Computed values

Task: estimate the r²SCAN+rVV10 result for GaN(10-10) with OH singly capping each uppermost Ga and H singly capping each uppermost N, 6.1 OH per nm² of which are substituted by Br (0.99 nm² cell) (remark: from a provisional projection).
Answer: mean ICOHP of the intact Ga–N back bonds before modification, for surface Ga bonded to 1 Br of the added atoms -5.52 eV and post-modification mean ICOHP of surviving back bonds to N at surface Ga bonded to 1 added Br -5.42 eV

Task: estimate the RPBE result for an O vacancy near the interface of SiO2 on Si0.5Ge0.5(001) strained to Si (2.0 Å into the amorphous SiO2 from interface 1, total charge 0, reaction: Si-Si + HF → Si-F + H-Si) (remark: one path at one site in one model; an end point may not be fully relaxed; more than one step, with one saddle converged; not checked against measurements).
Answer: ETS relative to neutral site + HF(g) 1.52 eV

Q: What does r²SCAN+rVV10 give for one Kr atom in Al2SiO5 in the amorphous state (at one cell's bottleneck, in a ring of 4 Al, 2 Si and 6 O atoms, centred 1.37 Å from the nearest atom of the undisturbed glass, closest contact Kr to Al 2.60 Å) (remark: not checked against measurements; a learned potential made the glass; bonds of the glass change)?
A: The permeation barrier (highest point on the lowest-barrier path through the glass, relative to the free gas) is 4.61 eV, the bottleneck energy of the easiest diffusion path through the glass, relative to the most stable site is 4.25 eV and the change in the permeation barrier due to zero-point motion is 0.02 eV.

Q: What does DD-PBE0 on HSE06 geometries give for the vacancy-H pair (V_Ge–H_i) in quartz-type GeO2 (charge 0, spin 1/2, about C1 symmetry, nucleus: Ge with 4 O at 1.73 to 1.78 Å, 1.78 Å from the atom with the most spin) (remark: the isotropic part lacks core polarization)?
A: The isotropic ⁷³Ge hyperfine constant is 24.9 MHz and the ⁷³Ge axial hyperfine parameter b (defined by A∥ = a + 2b) is 0.56 MHz.